Simulation summary

Al [Fm3̄m, #225], interstitial hydrogen atom (Hᵢ), energetically preferred site, H with 4 neighboring Al; DFT (r2SCAN) (remark: rough, from a coarse k-mesh); defect relaxation volume: 3.0 Å^3
gaseous LaCl2(OtBu); PBE0-D3(BJ); molecular dipole moment: 4.86 D; HOMO energy, E_HOMO: -8.07 eV; theoretical ΔE_HOMO-LUMO: 6.10 eV; E_ZPVE: 332.4 kJ/mol; entropy at 298 K and standard pressure: 476 J/(mol K); harmonic frequency of the strongest IR band: 1016 1/cm
gas-phase dissociation [(InF3)2]⁻ (rearranged) → InF3⁻ + InF3; ωB97M-V//ωB97X-D3(BJ) (remark: not checked against measurements); ΔE_diss(0 K): 2.65 eV
bare Cu(111), tetrakis(dimethylamido)hafnium adsorbed on a full inhibitor layer of methanethiol (bound by MeSH → CH3S* + ½ H2; 6.1 per nm²), 1.48 nm² cell, gas at 10 Pa; transition-state theory on optB88-vdW//r²SCAN+rVV10 (remark: not checked against measurements; with estimated vibrations); lg θ_eq for molecular adsorption at 250 °C, with no reactions considered: -7.6